Simulation summary

| Compound | Symmetry | Case | Method | ΔV/V [%] |
|---|---|---|---|---|
| SiO2 | P6222 | at 4 GPa | DFT (PBE) | -2.901 |
| ScAlO3 | R-3c, no. 167 | P = 5 GPa | DFT (PBEsol) | -2.347 |
| In2TeS | R-3m | at 1 GPa | DFT (PBE) | -2.024 |
| SbCoS3 | P4mm, no. 99 | P = 2.5 GPa | DFT (PBEsol) | -3.517 |